compound  space group  case  functional  remark  formation energy [eV atom⁻¹]  observed
In4GeSb2Te  I-42m, tetragonal  -  PBEsol  -  -0.08  -
Al5N4As  R-3m, rhombohedral  -  LDA  -  -1.30  -
IrPtSi2  Pmc21, orthorhombic  -  SevenNet-l3i5 (machine-learned potential)  -  -0.69  -
CaZn2S3  C2/m, monoclinic  -  PET-OMat-S (machine-learned potential)  -  -1.01  -
TiAlPt10P2  I4/mmm  -  r²SCAN  -  -0.69  -
Ta3MoN2  P-3m1, trigonal  P-3m1-ordered, unlike-pair fraction 12%  HSE06  doubtful: it includes the strain energy of another functional's geometry  -0.67  -
CuInSnSe4  Imma, orthorhombic  -  MACE-MPA-0 (machine-learned potential)  -  -0.39  -
MoO2  Pbcn, orthorhombic  -  BLYP  doubtful: it includes the strain energy of another functional's geometry  -2.07  MoO2 (P21/c): formation enthalpy -588.9 kJ/mol (298 K)
SmPt2Zn2  P4/mmm, tetragonal  -  optPBE-vdW  -  -0.76  -
Ag2NiSnS4  I-4, tetragonal  -  optB88-vdW  doubtful: it includes the strain energy of another functional's geometry  -0.32  -
NaAgBaCrV2O8  P3m1, trigonal  -  PBEsol  doubtful  -2.19  -
MgHF  Ima2  -  r²SCAN  -  -2.05  -
VMo5Si2  P-4m2, tetragonal  -  HSE06  doubtful: it includes the strain energy of another functional's geometry  -0.42  -
Pb3HgZn3S7  R3m, rhombohedral  -  PET-OMat-S (machine-learned potential)  -  -0.46  -
CsKMgPb  P21/m, monoclinic  -  PBEsol+D3  doubtful: it includes the strain energy of another functional's geometry  -0.14  -
ZrIrSi  P21/m, monoclinic  -  HSE06  doubtful: it includes the strain energy of another functional's geometry  -1.25  -
C6H8FNS2  P41  -  rVV10  -  -0.16  -
Fe3RhNi8  C2/m  -  r²SCAN  doubtful: it includes the strain energy of another functional's geometry  -0.12  -
In4Ga2Te3Se3  P3m1, trigonal  -  LDA  doubtful: it includes the strain energy of another functional's geometry  -0.36  -
Cd6SSeTe4  P-3m1, trigonal  -  r²SCAN  -  -0.46  -
Zr5Ni2Rh  P-4m2, tetragonal  -  r²SCAN  -  -0.24  -
KBaAs  P-62m, hexagonal  -  PBEsol  -  -0.73  -
Mg3La3CoPd2  P-62m  -  r2SCAN+rVV10  -  -0.38  -
ScGe3O6H3  R3m  -  r²SCAN  -  -1.46  -
Ti2MoS2Se4  P3m1  -  rVV10  -  -0.90  -
Pb2Cd2STe3  C2/m  -  r²SCAN  -  -0.46  -
Cu2GaAlSe4  Ama2, orthorhombic  -  r²SCAN  -  -0.62  -
RbLiMgSe2  I-4m2, tetragonal  -  SevenNet-0 (machine-learned potential)  -  -1.28  -
Ba2CuAs2  Cmc21  -  PET-OMat-S (machine-learned potential)  -  -0.78  -
GaSbO4  C2/m  -  r²SCAN  -  -1.72  -
Ca2AlGaN2  P4mm, tetragonal  -  r²SCAN  -  -0.92  -
PbZnTe2  P4/mmm, tetragonal  -  SOGGA  -  -0.12  -